At the LAK on r2SCAN geometries level, an O atom (bonded to 3 Ga; 3.56 Å from the defect) at interstitial H (charge -1; as H on metal; nearest metals Zn at 1.6 Å, Zn at 1.7 Å, Ga at 2.5 Å, Ga at 2.8 Å and In at 3.5 Å) in a-InGaZnO4 (remark: such values missed their lab check; a learned potential made the glass; usually not the lowest form at this charge; includes a lasting rearrangement of the glass) shows a ¹⁷O quadrupole coupling constant (C_Q) of 5.41 MHz.